Crystal; Space group; System; Method; Remark; Strain energy [meV atom⁻¹]
W4MoN5; P-6m2; -1% biaxial strain in the (0001) plane; PBE; doubtful; 4.079